trigonal Sr3ZrTiRuO9 (space group No. 156), -1.6% axial strain in the [0001] direction by r2SCAN meta-GGA => magnetic moment per atom 0.13 μ_B/atom
rhombohedral lithium strontium vanadium oxide (LiSr5V4O15) (space group No. 166) by PBE+U => magnetic moment per atom 0.04 μ_B/atom
tetragonal lanthanum cobalt oxide (La2CoO4) (space group No. 139), -2.4% (001) biaxial strain by GGA-PBEsol => magnetic moment per atom 0.21 μ_B/atom
Li2FeTe2 (space group P-4m2), spins alternating (001) planes by r2SCAN meta-GGA => magnetic moment per atom 0.00 μ_B/atom